First-principles data

Compound; Case; Theory; Remark; Work function with the adsorbate [eV]
bare TiN(100); reacted NF3 (split into N (on N and Ti) and 3 × F (on Ti)), coverage 0.86 per nm²; r2SCAN on r2SCAN+rVV10 geometries; other products may be lower; 4.54
adsorbate-free Co (0001) facet; intact adsorbed benzene, adsorbed at an areal density of 1.19/nm²; r2SCAN on r2SCAN+rVV10 geometries; -; 3.72